Crystal & Symmetry & Method & Remark & m_h* (harmonic average over directions) [m₀] \\
\hline
CaNaAsO4 & I-4, tetragonal & DFT-r2SCAN & doubtful: two programs disagree under PBEsol & 6.582 \\